Relaxed structures from a DFT study of these cases, among others:
- the reaction 1/2 S2(g) → S(surface) on initially bare Ni(111), after adsorbing 1.6 S per nm²
- the reaction S(g) → S(surface) on initially bare Ni(111), after adsorbing 1.6 S per nm²
- the reaction H2S(g) → S(surface) + H2(g) on initially bare Ni(111), after adsorbing 1.6 S per nm²
- the removal of one surface atom as Ni(g) on initially bare Ni(111), after adsorbing 1.6 S per nm²
- the removal of one surface atom as Ni(g) on bare Ni(111)
- the reaction 1/2 S2(g) → S(surface) on initially bare Ni(111), after adsorbing 4.8 S per nm²
- the reaction S(g) → S(surface) on initially bare Ni(111), after adsorbing 4.8 S per nm²
- the reaction H2S(g) → S(surface) + H2(g) on initially bare Ni(111), after adsorbing 4.8 S per nm²

They can include metastable forms and reference structures, such as a clean host or a free molecule. Learned potentials proposed many of the starting structures, and made any amorphous part.

The surface at one coverage (Ni60S, net moment 46.1 μB), relaxed in r2SCAN+rVV10 with the first 24 atoms held:
61
Lattice="8.488 0 0 -4.244 7.3509 0 0 0 28" pbc="T T F"
Ni 2.829 0 2
Ni 7.073 0 2
Ni 0.707 1.225 2
Ni 4.951 1.225 2
Ni -1.415 2.45 2
Ni 2.829 2.45 2
Ni 0.707 3.675 2
Ni 4.951 3.675 2
Ni -1.415 4.901 2
Ni 2.829 4.901 2
Ni -3.537 6.126 2
Ni 0.707 6.126 2
Ni 1.415 0 4.001
Ni 5.659 0 4.001
Ni -0.707 1.225 4.001
Ni 3.537 1.225 4.001
Ni 1.415 2.45 4.001
Ni 5.659 2.45 4.001
Ni -0.707 3.675 4.001
Ni 3.537 3.675 4.001
Ni -2.829 4.901 4.001
Ni 1.415 4.901 4.001
Ni -0.707 6.126 4.001
Ni 3.537 6.126 4.001
Ni 0 0.002 6.009
Ni 2.12 1.226 6.009
Ni 6.366 1.225 6.003
Ni 4.241 2.445 5.995
Ni -0.003 2.455 5.995
Ni 2.122 3.675 6.003
Ni 6.364 3.674 6.009
Ni 0.002 4.902 6.009
Ni 4.244 4.898 6.009
Ni -2.122 6.126 6
Ni 2.128 6.126 5.995
Ni 0.002 7.35 6.009
Ni 0.711 1.218 8.008
Ni 4.947 1.224 8.008
Ni 2.831 2.447 8.008
Ni -1.413 2.454 8.008
Ni 0.704 3.676 8.008
Ni 4.955 3.682 8.008
Ni -1.418 4.906 8.011
Ni 2.832 4.903 8.008
Ni -3.53 6.126 8.011
Ni 0.699 6.126 8.008
Ni -1.418 7.345 8.011
Ni 2.832 7.348 8.008
Ni 1.389 0.043 10.033
Ni 5.67 0.004 9.983
Ni 3.548 1.245 9.996
Ni 7.771 1.233 9.983
Ni 5.657 2.438 9.983
Ni 1.413 2.463 9.983
Ni -0.696 3.655 9.996
Ni 3.527 3.667 9.983
Ni 1.426 4.896 9.983
Ni 5.634 4.857 10.033
Ni -0.657 6.126 10.033
Ni 3.513 6.126 9.996
S -2.122 6.126 11.598

The surface at one coverage (Ni60S3, net moment 45.1 μB), relaxed in r2SCAN+rVV10 with the first 24 atoms held:
63
Lattice="8.488 0 0 -4.244 7.3509 0 0 0 28" pbc="T T F"
Ni 2.829 0 2
Ni 7.073 0 2
Ni 0.707 1.225 2
Ni 4.951 1.225 2
Ni -1.415 2.45 2
Ni 2.829 2.45 2
Ni 0.707 3.675 2
Ni 4.951 3.675 2
Ni -1.415 4.901 2
Ni 2.829 4.901 2
Ni -3.537 6.126 2
Ni 0.707 6.126 2
Ni 1.415 0 4.001
Ni 5.659 0 4.001
Ni -0.707 1.225 4.001
Ni 3.537 1.225 4.001
Ni 1.415 2.45 4.001
Ni 5.659 2.45 4.001
Ni -0.707 3.675 4.001
Ni 3.537 3.675 4.001
Ni -2.829 4.901 4.001
Ni 1.415 4.901 4.001
Ni -0.707 6.126 4.001
Ni 3.537 6.126 4.001
Ni 4.242 0.003 6.003
Ni 2.126 1.225 6.003
Ni 6.366 1.225 5.992
Ni 4.242 2.447 6.003
Ni -0.002 2.453 6.003
Ni -2.118 3.675 6.003
Ni 2.122 3.675 5.992
Ni -0.002 4.897 6.003
Ni 4.242 4.904 6.003
Ni -2.122 6.126 5.992
Ni 2.126 6.126 6.003
Ni 4.242 7.348 6.003
Ni 2.829 0 8.006
Ni 7.073 0 8.006
Ni 0.707 1.225 8.004
Ni 4.952 1.225 8.006
Ni -1.415 2.45 8.006
Ni 2.829 2.45 8.006
Ni 0.708 3.675 8.006
Ni 4.951 3.675 8.004
Ni -1.415 4.901 8.006
Ni 2.829 4.9 8.006
Ni -3.536 6.126 8.006
Ni 0.707 6.126 8.004
Ni 1.397 0.03 10.015
Ni -0.673 1.225 10.015
Ni 3.537 1.225 10.009
Ni 1.397 2.42 10.015
Ni 5.641 2.48 10.015
Ni -0.707 3.675 10.009
Ni 3.571 3.675 10.015
Ni 1.397 4.93 10.015
Ni 5.641 4.871 10.015
Ni -0.673 6.126 10.015
Ni 3.537 6.126 10.009
Ni 1.397 7.321 10.015
S 6.366 1.225 11.587
S 2.122 3.675 11.587
S -2.122 6.126 11.587

The surface at one coverage (Ni60S4, net moment 45.7 μB), relaxed in r2SCAN+rVV10 with the first 24 atoms held:
64
Lattice="8.488 0 0 -4.244 7.3509 0 0 0 28" pbc="T T F"
Ni 2.829 0 2
Ni 7.073 0 2
Ni 0.707 1.225 2
Ni 4.951 1.225 2
Ni -1.415 2.45 2
Ni 2.829 2.45 2
Ni 0.707 3.675 2
Ni 4.951 3.675 2
Ni -1.415 4.901 2
Ni 2.829 4.901 2
Ni -3.537 6.126 2
Ni 0.707 6.126 2
Ni 1.415 0 4.001
Ni 5.659 0 4.001
Ni -0.707 1.225 4.001
Ni 3.537 1.225 4.001
Ni 1.415 2.45 4.001
Ni 5.659 2.45 4.001
Ni -0.707 3.675 4.001
Ni 3.537 3.675 4.001
Ni -2.829 4.901 4.001
Ni 1.415 4.901 4.001
Ni -0.707 6.126 4.001
Ni 3.537 6.126 4.001
Ni 0 0 6.011
Ni 4.244 0 6.011
Ni 2.122 1.225 5.978
Ni 6.366 1.225 5.978
Ni 0 2.45 6.011
Ni 4.244 2.45 6.011
Ni -2.122 3.675 6.011
Ni 2.122 3.676 6.011
Ni 0 4.901 5.978
Ni 4.244 4.901 5.978
Ni -2.122 6.126 6.011
Ni 2.122 6.126 6.011
Ni 2.829 0.002 8.005
Ni 7.073 0.002 8.005
Ni 0.709 1.225 8.005
Ni 4.953 1.225 8.005
Ni 2.829 2.449 8.005
Ni 7.073 2.449 8.005
Ni 0.707 3.677 8.005
Ni 4.951 3.677 8.005
Ni -1.413 4.901 8.005
Ni 2.831 4.901 8.005
Ni 0.707 6.125 8.005
Ni 4.951 6.125 8.005
Ni -0.695 1.225 10.015
Ni 3.549 1.225 10.015
Ni 1.409 2.461 10.015
Ni 5.653 2.461 10.015
Ni -0.713 3.665 10.015
Ni 3.531 3.665 10.015
Ni -2.817 4.901 10.015
Ni 1.427 4.901 10.015
Ni -0.713 6.137 10.015
Ni 3.531 6.137 10.015
Ni -2.835 7.34 10.015
Ni 1.409 7.341 10.015
S 2.122 1.225 11.612
S 6.366 1.225 11.612
S 0 4.901 11.612
S 4.244 4.901 11.612

The surface at one coverage (Ni60S6, net moment 41.6 μB), relaxed in r2SCAN+rVV10 with the first 24 atoms held:
66
Lattice="8.488 0 0 -4.244 7.3509 0 0 0 28" pbc="T T F"
Ni 2.829 0 2
Ni 7.073 0 2
Ni 0.707 1.225 2
Ni 4.951 1.225 2
Ni -1.415 2.45 2
Ni 2.829 2.45 2
Ni 0.707 3.675 2
Ni 4.951 3.675 2
Ni -1.415 4.901 2
Ni 2.829 4.901 2
Ni -3.537 6.126 2
Ni 0.707 6.126 2
Ni 1.415 0 4.001
Ni 5.659 0 4.001
Ni -0.707 1.225 4.001
Ni 3.537 1.225 4.001
Ni 1.415 2.45 4.001
Ni 5.659 2.45 4.001
Ni -0.707 3.675 4.001
Ni 3.537 3.675 4.001
Ni -2.829 4.901 4.001
Ni 1.415 4.901 4.001
Ni -0.707 6.126 4.001
Ni 3.537 6.126 4.001
Ni 0.001 0.001 6.01
Ni 4.242 0.005 5.992
Ni 2.117 1.229 5.995
Ni 6.365 1.229 6.009
Ni 0 2.444 6.004
Ni 4.247 2.454 6.015
Ni 2.122 3.669 5.994
Ni 6.366 3.673 6.011
Ni -0.008 4.899 5.986
Ni 4.254 4.899 5.988
Ni -2.123 6.115 6.011
Ni 2.124 6.13 5.989
Ni 7.07 0.004 8.016
Ni 0.668 1.227 8.03
Ni 4.955 1.215 8.022
Ni -1.39 2.447 8.037
Ni 2.818 2.469 8.033
Ni 0.709 3.669 7.965
Ni 4.956 3.704 8.033
Ni -1.41 4.928 8.031
Ni 2.835 4.892 7.963
Ni -3.523 6.138 8.013
Ni 0.719 6.128 7.969
Ni -1.432 7.337 7.985
S 3.431 1.063 9.794
S 5.947 2.753 9.856
Ni 1.402 4.881 9.872
Ni 3.525 6.115 9.882
Ni 1.404 2.468 10.01
Ni 1.437 0.049 10.092
Ni 5.624 0.005 10.055
Ni -0.664 3.719 10.101
Ni 3.5 3.689 10.118
Ni -2.862 4.959 10.148
Ni -0.705 6.169 10.069
Ni 7.702 1.236 10.348
S 0.093 5 11.7
S 0.946 1.387 11.834
S 4.273 4.688 11.945
Ni 2.213 5.485 11.986
S 6.437 0.27 12.068
Ni 4.199 6.859 12.05

The surface at one coverage (Ni60S9, net moment 34.6 μB), relaxed in r2SCAN+rVV10 with the first 24 atoms held:
69
Lattice="8.488 0 0 -4.244 7.3509 0 0 0 28" pbc="T T F"
Ni 2.829 0 2
Ni 7.073 0 2
Ni 0.707 1.225 2
Ni 4.951 1.225 2
Ni -1.415 2.45 2
Ni 2.829 2.45 2
Ni 0.707 3.675 2
Ni 4.951 3.675 2
Ni -1.415 4.901 2
Ni 2.829 4.901 2
Ni -3.537 6.126 2
Ni 0.707 6.126 2
Ni 1.415 0 4.001
Ni 5.659 0 4.001
Ni -0.707 1.225 4.001
Ni 3.537 1.225 4.001
Ni 1.415 2.45 4.001
Ni 5.659 2.45 4.001
Ni -0.707 3.675 4.001
Ni 3.537 3.675 4.001
Ni -2.829 4.901 4.001
Ni 1.415 4.901 4.001
Ni -0.707 6.126 4.001
Ni 3.537 6.126 4.001
Ni 2.135 3.669 5.948
Ni 4.236 0 6.026
Ni 2.127 1.217 6.012
Ni 6.37 1.223 6.019
Ni -0.012 2.437 5.957
Ni 4.253 2.453 5.994
Ni -2.123 3.681 6.037
Ni -0.017 4.914 5.99
Ni 4.251 4.896 5.991
Ni -2.117 6.133 6.016
Ni 2.106 6.143 5.995
Ni 4.231 7.341 6.007
Ni 0.706 3.669 7.849
Ni 2.824 4.918 7.92
Ni 0.691 1.216 7.976
Ni 4.948 1.209 7.989
Ni 2.843 2.474 7.992
Ni 4.922 3.689 8.047
Ni 4.939 6.116 7.996
Ni -1.406 2.462 8.056
Ni -1.399 4.891 8.086
Ni 0.68 6.104 8.068
Ni -1.399 7.336 8.113
Ni 2.833 7.324 8.096
S 1.474 2.406 9.668
S 5.838 2.098 9.81
S 2.025 5.942 9.764
S -2.557 6.381 9.86
Ni -0.185 3.811 9.991
Ni 3.723 1.519 10.108
Ni 3.292 3.999 10.1
Ni -0.587 1.369 10.171
Ni 5.899 4.234 10.33
Ni -0.454 6.312 10.457
Ni 3.813 6.275 11.06
Ni 1.604 0.739 11.245
Ni 5.845 0.323 11.256
Ni 1.438 4.998 11.665
S -0.811 4.54 11.909
S 4.388 4.335 11.962
S 3.78 0.655 12.118
Ni 0.316 2.695 12.235
Ni 2.979 2.707 12.222
S 7.88 0.733 12.284
S 1.657 3.791 13.485

The surface at one coverage (Ni60S9, net moment 35.7 μB), relaxed in r2SCAN+rVV10 with the first 24 atoms held:
69
Lattice="8.488 0 0 -4.244 7.3509 0 0 0 28" pbc="T T F"
Ni 2.829 0 2
Ni 7.073 0 2
Ni 0.707 1.225 2
Ni 4.951 1.225 2
Ni -1.415 2.45 2
Ni 2.829 2.45 2
Ni 0.707 3.675 2
Ni 4.951 3.675 2
Ni -1.415 4.901 2
Ni 2.829 4.901 2
Ni -3.537 6.126 2
Ni 0.707 6.126 2
Ni 1.415 0 4.001
Ni 5.659 0 4.001
Ni -0.707 1.225 4.001
Ni 3.537 1.225 4.001
Ni 1.415 2.45 4.001
Ni 5.659 2.45 4.001
Ni -0.707 3.675 4.001
Ni 3.537 3.675 4.001
Ni -2.829 4.901 4.001
Ni 1.415 4.901 4.001
Ni -0.707 6.126 4.001
Ni 3.537 6.126 4.001
Ni 2.122 1.237 5.994
Ni 6.363 1.235 5.985
Ni -0.014 2.465 6.029
Ni 4.225 2.457 6.002
Ni 2.119 3.669 6.027
Ni 6.36 3.667 5.992
Ni 0.008 4.887 5.997
Ni 4.24 4.907 6.026
Ni -2.13 6.124 5.988
Ni 2.128 6.118 5.983
Ni -4.232 7.35 5.981
Ni -0.006 7.346 5.976
Ni 4.906 1.222 7.947
Ni 2.849 7.337 7.942
Ni 0.683 1.259 7.96
Ni 4.935 3.662 7.998
Ni -1.372 4.917 7.965
Ni 0.697 6.112 7.956
Ni 4.924 6.132 8.046
Ni -1.432 7.341 7.991
Ni 2.849 2.432 8.089
Ni -1.405 2.453 8.093
Ni 0.71 3.678 8.1
Ni 2.839 4.878 8.066
S 5.701 0.019 9.599
S 1.412 0.061 9.749
S -2.253 4.15 9.71
S 2.076 4.224 10.02
Ni 7.801 0.907 10.095
Ni 5.506 2.185 10.121
Ni 3.522 0.656 10.244
Ni 1.438 2.207 10.15
Ni 4.22 4.612 10.261
Ni 0.366 5.528 10.363
Ni -0.845 3.376 11.08
Ni -2.138 6.07 11.317
Ni 2.537 5.479 11.806
S 4.386 1.775 11.976
S 0.274 1.908 12.153
Ni 6.532 1.346 12.255
Ni 0.501 7.013 12.321
Ni 4.174 7.15 12.337
S -0.534 5.143 12.405
S 4.644 5.089 12.363
S 2.314 6.91 13.463

The surface at one coverage (Ni60S12, net moment 34.1 μB), relaxed in r2SCAN+rVV10 with the first 24 atoms held:
72
Lattice="8.488 0 0 -4.244 7.3509 0 0 0 28" pbc="T T F"
Ni 2.829 0 2
Ni 7.073 0 2
Ni 0.707 1.225 2
Ni 4.951 1.225 2
Ni -1.415 2.45 2
Ni 2.829 2.45 2
Ni 0.707 3.675 2
Ni 4.951 3.675 2
Ni -1.415 4.901 2
Ni 2.829 4.901 2
Ni -3.537 6.126 2
Ni 0.707 6.126 2
Ni 1.415 0 4.001
Ni 5.659 0 4.001
Ni -0.707 1.225 4.001
Ni 3.537 1.225 4.001
Ni 1.415 2.45 4.001
Ni 5.659 2.45 4.001
Ni -0.707 3.675 4.001
Ni 3.537 3.675 4.001
Ni -2.829 4.901 4.001
Ni 1.415 4.901 4.001
Ni -0.707 6.126 4.001
Ni 3.537 6.126 4.001
Ni 0.009 0.012 5.993
Ni 2.132 1.241 6.02
Ni 6.369 1.223 5.951
Ni 4.218 2.448 5.969
Ni 0.02 2.465 6.018
Ni -2.109 3.68 5.963
Ni 0.006 4.879 6.018
Ni 4.218 4.92 5.995
Ni -2.125 6.123 5.978
Ni 2.136 6.105 6.016
Ni -0.006 7.337 5.971
Ni 2.124 3.682 6.112
Ni 4.934 1.192 7.926
Ni 4.962 3.684 7.857
Ni 7.093 0.018 7.964
Ni 0.721 1.237 8.012
Ni 7.052 2.456 7.95
Ni -1.446 4.893 8.012
Ni 0.702 6.118 7.951
Ni -3.535 6.162 8.002
Ni -1.407 7.332 7.981
Ni 2.856 2.414 8.151
Ni 0.652 3.666 8.211
Ni 2.853 4.948 8.294
S 6.283 1.205 9.618
S 3.968 3.56 9.726
S -2.156 6.152 9.749
S 1.199 5.396 9.918
S 1.026 1.991 10.03
Ni 6.201 3.603 10.018
Ni -0.03 7.304 10.043
Ni 4.199 7.338 10.128
Ni 0.097 3.805 10.824
Ni 3.076 5.037 11.043
Ni 2.839 2.417 11.274
Ni 1.164 6.259 12.043
S 4.07 0.662 12.059
Ni 0.079 1.662 12.102
S -1.632 3.232 12.055
S 3.503 6.923 12.179
Ni 5.004 5.429 12.642
S 3.641 3.756 12.844
Ni 1.486 3.77 13.029
Ni 2.27 0.861 13.135
Ni -0.865 4.926 13.106
S 0.914 5.535 14.041
S 0.777 2.018 14.104
S -2.191 6.301 14.061
